First-principles data

Crystal & Space group & Case & Method & Remark & Result \\
\hline
TiSi2 & Fddd & free-standing 1.24 nm thick (010) film, with a the shortest axis and c the longest, 18 atomic layers, both faces Si-terminated and cut 0.72 Å above the next Ti layer, with 4.9 H atoms/nm² adsorbed in an ordered layer on the top face, 300 K, current along [10-1] & r2SCAN & not checked against measurements & width-normalized ballistic conductance at ΔE$_F$ = -0.2 eV 6.62 G₀/nm; width-normalized ballistic conductance at ΔE$_F$ = -0.1 eV 5.88 G₀/nm; width-normalized ballistic conductance at ΔE$_F$ = +0.1 eV 6.08 G₀/nm; width-normalized ballistic conductance at ΔE$_F$ = +0.2 eV 5.89 G₀/nm \\
MoP & P$\bar{6}$m2 & substrate-free layer, 3.02 nm thick, parallel to the (0001) plane, 19 atomic layers, both faces Mo-terminated, with 5.5 O atoms/nm² adsorbed in an ordered layer on the top face, 300 K, current along [11-20] & RPBE on rescaled r2SCAN geometries & not checked against measurements & width-normalized ballistic conductance 21.3 G₀/nm; ballistic conductance per unit area 0.543 ×10¹⁵ S/m²; (G$_{bal}$/A)/(G$_{bal}$/A)_bulk 0.899; CRTA conductivity divided by the bulk value at identical τ 0.625; G$_{bal}$/G$_{bal}$,clean along the same crystal direction 0.914 \\
Ni$_2$Si & Pnma & substrate-free layer, 1.75 nm thick, parallel to the (001) plane, 30 atomic layers, both faces Ni-terminated and cut 0.64 Å above the next Si layer, 300 K, current along [010] & PBEsol on rescaled r2SCAN geometries & not checked against measurements & width-normalized ballistic conductance at ΔE$_F$ = -0.2 eV 10.8 G₀/nm; width-normalized ballistic conductance at ΔE$_F$ = -0.1 eV 11.8 G₀/nm; width-normalized ballistic conductance at ΔE$_F$ = +0.1 eV 13.2 G₀/nm; width-normalized ballistic conductance at ΔE$_F$ = +0.2 eV 15.3 G₀/nm \\
RuAl & Pm-3m & free-standing 4.01 nm thick (110) film, 19 atomic layers, 300 K, current along [1-10] & PBEsol + non-self-consistent spin-orbit coupling on rescaled r2SCAN geometries & not checked against measurements; a slightly lower magnetic state may exist & width-normalized ballistic conductance 47.2 G₀/nm; ballistic conductance per unit area 0.914 ×10¹⁵ S/m²; (G$_{bal}$/A)/(G$_{bal}$/A)_bulk 0.684; CRTA conductivity divided by the bulk value at identical τ 0.544 \\
Al3Hf & I4/mmm & free-standing 0.23 nm thick (112) film, D022 structure, 1 atomic layer, 300 K, current along [1-10] & PBEsol on rescaled r2SCAN geometries & not checked against measurements; the relaxation wasn't fully converged; functionals differ widely on its moments & width-normalized ballistic conductance at ΔE$_F$ = -0.2 eV 1.53 G₀/nm; width-normalized ballistic conductance at ΔE$_F$ = -0.1 eV 1.37 G₀/nm; width-normalized ballistic conductance at ΔE$_F$ = +0.1 eV 1.34 G₀/nm; width-normalized ballistic conductance at ΔE$_F$ = +0.2 eV 1.47 G₀/nm \\
Mo3Al & Pm-3n & free-standing 1.18 nm thick (100) film, 9 atomic layers, both faces Al/Mo-terminated, 300 K, current along the less conductive in-plane <100> axis & PBEsol + non-self-consistent spin-orbit coupling on rescaled r2SCAN geometries & not checked against measurements & width-normalized ballistic conductance at ΔE$_F$ = -0.2 eV 8.47 G₀/nm; width-normalized ballistic conductance at ΔE$_F$ = -0.1 eV 8.60 G₀/nm; width-normalized ballistic conductance at ΔE$_F$ = +0.1 eV 8.19 G₀/nm; width-normalized ballistic conductance at ΔE$_F$ = +0.2 eV 8.68 G₀/nm \\
Re & P63/mmc & free-standing 0.72 nm thick (10-10) film, 6 atomic layers, both faces Re-terminated and cut 0.80 Å above the next layer, 300 K, current along [1-210] & PBEsol on rescaled r2SCAN geometries & not checked against measurements & width-normalized ballistic conductance 12.5 G₀/nm; ballistic conductance per unit area 1.36 ×10¹⁵ S/m²; (G$_{bal}$/A)/(G$_{bal}$/A)_bulk 1.18; CRTA conductivity divided by the bulk value at identical τ 1.07 \\
WSi2 & I4/mmm & free-standing 1.14 nm thick (110) film, 5 atomic layers, with 5.6 F atoms/nm² adsorbed in an ordered layer on the top face, 300 K, current along [1-10] & PBEsol on rescaled r2SCAN geometries & not checked against measurements; functionals differ widely on its moments & width-normalized ballistic conductance 6.43 G₀/nm; ballistic conductance per unit area 0.439 ×10¹⁵ S/m²; (G$_{bal}$/A)/(G$_{bal}$/A)_bulk 3.19; CRTA conductivity divided by the bulk value at identical τ 1.58; G$_{bal}$/G$_{bal}$,clean along the same crystal direction 0.927 \\